Calculated properties

compound & symmetry & case & measured & method & remark & result \\
\hline
RuIr3O8 & Cmmm & Bi substituting for Ir (site 2 of 2), 1 in 6 & - & LDA & - & D(E) averaged from about 0.4 eV below to about 0.4 eV above EF 0.476 states/eV per atom \\
La3Sn7 & Cmmm & In substituting for Sn (site 2 of 4), 7.14% In & - & GGA-PBE & - & D(E) averaged from about 0.4 eV below to about 0.4 eV above EF 0.552 states/eV per atom \\
Ti3VO8 & Cmmm & - & - & LAK & doubtful & D(E) averaged from about 0.4 eV below to about 0.4 eV above EF 0.108 states/eV per atom; spin polarization near the Fermi level 97.68 % \\
ZrTa2C3 & P-3m1 & neutral Zr vacancy, 24-atom cell & - & r2SCAN+SOC & - & D(E) averaged from about 0.4 eV below to about 0.4 eV above EF 0.239 states/eV per atom \\
Hf2V2S3Se5 & - & sheet & - & LDA & - & D(E) averaged from about 0.4 eV below to about 0.4 eV above EF 0.495 states/eV per atom; spin polarization near the Fermi level 13.88 %; maximum local spin moment 0.562 μ_B \\
CoS2 & Pa-3 & - & ordered moment 0.9 μB (pyrite type, for Co, neutron diffraction and NMR) & GGA-PBE & - & D(E) averaged from about 0.4 eV below to about 0.4 eV above EF 0.528 states/eV per atom; spin polarization near the Fermi level 33.67 %; maximum local spin moment 0.766 μ_B \\
CsCl-type AgLi & Pm-3m & - & - & PBE+D3(BJ) & - & D(E) averaged from about 0.4 eV below to about 0.4 eV above EF 0.271 states/eV per atom \\
ordered Si1.5Ge0.5C & P21 & point defect N_C (site 1 of 2), 1-in-8 replacement & - & GGA-PBE & - & D(E) averaged from about 0.4 eV below to about 0.4 eV above EF 0.204 states/eV per atom \\
Be3Ti & C2/m & neutral Be vacancy (site 2 of 3), 36-atom cell & - & r2SCAN+rVV10 & - & D(E) averaged from about 0.4 eV below to about 0.4 eV above EF 0.370 states/eV per atom; spin polarization near the Fermi level 1.77 %; net μ_spin per cell 7.569 μ_B; maximum local spin moment 0.761 μ_B \\
CSi3 & P-4m2 & neutral point defect V_Si (next to 2 C), 32 atoms/cell & - & vdW-DF & - & D(E) averaged from about 0.4 eV below to about 0.4 eV above EF 0.198 states/eV per atom \\
1T-PtSe2 & P-3m1 & neutral Se vacancy, 27-atom cell & - & rev-vdW-DF2 & - & D(E) averaged from about 0.4 eV below to about 0.4 eV above EF 0.319 states/eV per atom \\
NbWSe3Te & Pm & - & - & PBE+D3(BJ) & - & D(E) averaged from about 0.4 eV below to about 0.4 eV above EF 0.425 states/eV per atom \\
1T-ZrTe2 & P-3m1 & - & - & r2SCAN+D3(BJ) & - & D(E) averaged from about 0.4 eV below to about 0.4 eV above EF 0.229 states/eV per atom \\
NbWS4 & Pmma & - & - & PBE+D3(BJ) & doubtful & D(E) averaged from about 0.4 eV below to about 0.4 eV above EF 0.430 states/eV per atom \\
Nb3Co8 & C2/m & - & - & r²SCAN & - & D(E) averaged from about 0.4 eV below to about 0.4 eV above EF 0.883 states/eV per atom; spin polarization near the Fermi level -51.79 %; maximum local spin moment 1.471 μ_B \\
fluorite-type NiSi2 & - & point defect Mn_Ni, 1-in-8 replacement & - & GGA-PBEsol & - & D(E) averaged from about 0.4 eV below to about 0.4 eV above EF 0.240 states/eV per atom \\
ZrMoS4 & P-6m2 & point defect As_S (next to 3 Zr), dopant: As, 6.25% & - & PBE+D3(BJ) & - & D(E) averaged from about 0.4 eV below to about 0.4 eV above EF 0.302 states/eV per atom \\
TaNb2N3 & P-6m2 & Se substituting for N (next to 6 Nb), 1 in 12 & - & GGA-PBE & - & D(E) averaged from about 0.4 eV below to about 0.4 eV above EF 0.122 states/eV per atom \\
WTe2 & - & two-dimensional structure & - & GGA-PBEsol & - & D(E) averaged from about 0.4 eV below to about 0.4 eV above EF 0.223 states/eV per atom \\
TiTaNbC3 & Cm & neutral point defect Ta_Ti, biaxially strained by +0.75% in the (10-10) plane, cell of 24 atoms & - & LDA & - & D(E) averaged from about 0.4 eV below to about 0.4 eV above EF 0.323 states/eV per atom \\
Ge & Ia-3 & neutral Ar interstitial, 32-atom cell & - & GGA-PBEsol & - & D(E) averaged from about 0.4 eV below to about 0.4 eV above EF 0.273 states/eV per atom \\
PtCu4 & Immm & neutral point defect V_Pt, 35 atoms/cell & - & LDA & - & D(E) averaged from about 0.4 eV below to about 0.4 eV above EF 0.350 states/eV per atom \\
HfMoCN & P3m1 & point defect P_N, 1-in-9 replacement & - & GGA-PBE & - & D(E) averaged from about 0.4 eV below to about 0.4 eV above EF 0.379 states/eV per atom \\
NiSi & Pmmn & point defect Cu_Ni, 1-in-16 replacement & - & GGA-PBEsol & - & D(E) averaged from about 0.4 eV below to about 0.4 eV above EF 0.311 states/eV per atom \\
PtTe & R-3m & neutral point defect V_Pt, 28 atoms/cell & - & r2SCAN+rVV10 & - & D(E) averaged from about 0.4 eV below to about 0.4 eV above EF 0.460 states/eV per atom \\
ZrCuSiP & P4/nmm & - & - & GGA-PBEsol & - & D(E) averaged from about 0.4 eV below to about 0.4 eV above EF 0.174 states/eV per atom \\
L12 Mg3In & Pm-3m & neutral In interstitial, 32-atom cell & - & GGA-PBEsol & - & D(E) averaged from about 0.4 eV below to about 0.4 eV above EF 0.382 states/eV per atom \\
ZrTi2N3 & P-3m1 & - & - & optB88-vdW & - & D(E) averaged from about 0.4 eV below to about 0.4 eV above EF 0.384 states/eV per atom \\
HfNbO4 & P-4m2 & - & - & LDA & doubtful & D(E) averaged from about 0.4 eV below to about 0.4 eV above EF 0.518 states/eV per atom \\
NiAs-type ScTe & P63/mmc & point defect S_Te, biaxial ε∥ = +1% on (0001), 25% S & - & GGA-PBEsol & - & D(E) averaged from about 0.4 eV below to about 0.4 eV above EF 0.721 states/eV per atom \\
SrCuP & P63/mmc & - & - & LDA & - & D(E) averaged from about 0.4 eV below to about 0.4 eV above EF 0.145 states/eV per atom \\
FeRhSi & P-62m & - & - & GGA-PBEsol & - & D(E) averaged from about 0.4 eV below to about 0.4 eV above EF 0.793 states/eV per atom; spin polarization near the Fermi level -53.55 %; maximum local spin moment 2.505 μ_B \\